## clean Cu(111), reaction AlMe2(OiPr) → C5H12AlO* + H* (by C-H scission; AlMe2(OiPr) = isopropoxodimethylaluminium) at a full inhibitor layer of butanethiol (bound by BuSH → C4H9S* + ½ H2; 6.1 per nm²), less one molecule per cell,, lateral cell area: 1.48 nm²
r²SCAN+rVV10 results
remark: an unconfirmed saddle; the inhibitors move aside, over an unknown barrier
Bader partial charge on the reacting C atom in the transition-state structure: -0.88 e
Bader partial charge on the reacting H atom in the transition-state structure: -0.15 e

## amorphous Si3N4 with 4.3 NH2 and 4.3 NH per nm², Si3H8 adsorbed, 1.16 nm² cell
HSE06-D3(BJ)//r²SCAN+rVV10 results
remark: not checked against measurements; one patch of a glass that a learned potential made; the slab has a lower form
energy of molecular adsorption, with negative values meaning bound: -0.80 eV

## otherwise H-covered Si0.25Ge0.75(001)-2×1, strained to the lattice of Si (−3.0%), reaction Si2H6(g) → SiH3* + SiH3* (dissociative adsorption) at the two atoms of one dimer (bare Si and bare Si), 2.36 nm² cell
RPBE//r²SCAN+rVV10 results
remark: r2SCAN+rVV10 missed its lab check on barriers; one random arrangement of the alloy
transition-state energy relative to the adsorbed state: 0.55 eV
transition state energy with respect to the isolated reactants: 0.84 eV
activation energy of the reverse reaction: 2.59 eV
overall energy barrier (largest rise from any state to a later one): 0.84 eV

## aqueous-phase Si–N bond scission by HF + H3O⁺ in the SiCN model cluster Si(NH2)3-N(CH3)SiH3, associative mechanism, 3 additional explicit waters, preformed etchant complex at 1 mol/L
ωB97M-V/SMD//B3LYP-D4 results
remark: this method missed its lab check; probably overstates the barrier, as another protonated group would leave first; a lower path may exist; ωB97M-V's Si-N barriers are far below those from measured etch rates
Gibbs free energy barrier at 25 °C (largest rise from the reactants or any preceding minimum): 41.9 kJ/mol
log10 of the per-bond transition state theory rate in s⁻¹ at 25 °C with 1 M preformed etchant complex: 5.5

## Ga1 In1 O4 Zn1 (R3m, rhombohedral), Al at the Zn position (Al_{Zn}), modeled as ordered, charge state q = +1
DFT-PBEsol results
remark: its small supercell probably lowers the symmetry
smallest eigenvalue of the on-site force-constant matrix of Al: 16.7 eV/Å²
middle eigenvalue of the on-site force-constant matrix of Al: 22.4 eV/Å²
largest eigenvalue of the on-site force-constant matrix of Al: 22.4 eV/Å²

## antipolar orthorhombic (Pbca) ZrO2 with Y on 6.25% of the cation sites and compensating vacancies on 1.56% of the O sites, clamped to the polar phase's (111) plane at -3% biaxial strain, in its own lowest orientation, one quasi-random Zr30Y2O63 cell
r²SCAN+rVV10 results
remark: not checked against measurements
relative energy (polar Pca2_1 film = 0): -10.1 meV per formula unit

## homogeneous gas reaction in which MoO2Br2 and SiH2Cl2 swap ligands to yield MoH(O)2Br and SiHBrCl2
transition-state theory with Eckart tunneling on PW6B95-D3(BJ)//ωB97X-D3(BJ) results
remark: not checked against measurements
log₁₀[k∞(100 °C)/(cm³ molec⁻¹ s⁻¹)]: -29.4
log₁₀[k∞(200 °C)/(cm³ molec⁻¹ s⁻¹)]: -26.4
log₁₀[k∞(300 °C)/(cm³ molec⁻¹ s⁻¹)]: -24.4
log₁₀[k∞(400 °C)/(cm³ molec⁻¹ s⁻¹)]: -23.0

## substitutional F on the O site in amorphous In-Zn-O (In:Zn = 2:1), at an O site with original In–O bond lengths of 2.04, 2.05 and 2.11 Å, EF at the CBM, referenced to ½F2 and ½O2
HSE06 (relaxed in HSE06) results
remark: a learned potential made the glass; not checked against measurements; one site in one model
formation energy in charge state +1: -1.47 eV

## the gas-phase dissociative ionization e⁻ + C2HF3 → C2F3 + H⁺ + 2 e⁻, parent molecule: trifluoroethylene
B2GP-PLYP-D3(BJ)//ωB97X-D3(BJ) results
remark: this method's mean absolute error is over its lab check's limit
Eth (thermochemical, 0 K): 18.55 eV

## Al7 In1 N8 (Cm, monoclinic), Ag in an interstitial position (Ag_{i}), chemically ordered alloy
DFT-r2SCAN results
remark: this charge state isn't settled
shortest Ag–N bond length, q = +2: 2.06 Å
shortest Ag–N bond length, q = 0: 2.08 Å

## bare C54 TiSi2(001) surface, MoCl5 adsorbed on a full inhibitor layer of butanethiol (bound by BuSH → C4H9S* + H*; 5.1 per nm²), supercell area 1.57 nm², p_gas = 10 Pa
transition-state theory on rev-vdW-DF2//r²SCAN+rVV10 results
remark: not checked against measurements; each molecule is taken to wait as the bound ion; the adsorbed precursor is ionized, so this holds only at about one per cell; the slab has a lower form; with estimated vibrations
common logarithm of the fraction of sites occupied by the intact molecule at equilibrium at 400 °C, disregarding reactions: -4.3

## an isolated pair of neutral La and Tl atoms, lowest electronic state found
scalar-relativistic r²SCAN results
highest occupied molecular orbital energy at a separation of 2.6 Å: -3.19 eV
highest occupied molecular orbital energy at a separation of 2.8 Å: -3.14 eV